DFT results

Within r²SCAN+rVV10, HS2O3Cl3 [P1, no. 1] is found to have a net magnetic moment μ of 0.00 μB per atom.
Within DFT (r2SCAN), ZnMn [Fd-3m, no. 227] is found to have a net magnetic moment μ of 0.00 μB per atom.
In2Y4O [I4/mmm, no. 139] was studied in DFT (r2SCAN), where its net magnetic moment μ equals 0.00 μB per atom.
Within r²SCAN+rVV10, WAg2Te4 [I-42m, no. 121] is found to have a net magnetic moment μ of 0.00 μB per atom.
zinc diselenide (ZnSe2) [P-42_1m, no. 113] was studied in r²SCAN+D4, where its net magnetic moment μ equals 0.00 μB per atom.
Within DFT-PBE, AlPt2Sr [Cmcm, no. 63] is found to have a net magnetic moment μ of 0.00 μB per atom.
Pt3Y [P6_3/mmc, no. 194] was studied in DFT-PBE, where its net magnetic moment μ equals 0.00 μB per atom.
Within r²SCAN+rVV10, SnPdTe [P2_13, no. 198] is found to have a net magnetic moment μ of 0.00 μB per atom.
Within r²SCAN+rVV10, Cr2BaRb2O8 [R-3m, no. 166] is found to have a net magnetic moment μ of 0.00 μB per atom.
Within DFT-PBE, Pa2C2Te [I4/mmm, no. 139] is found to have a net magnetic moment μ of 0.00 μB per atom.
Sc2Ti3CH2 [R-3m] was studied in DFT-PBEsol, where its net magnetic moment μ equals 0.00 μB per atom.
NiAs-type manganese monoselenide was studied in hybrid DFT (HSE06), where its net magnetic moment μ equals 0.00 μB per atom.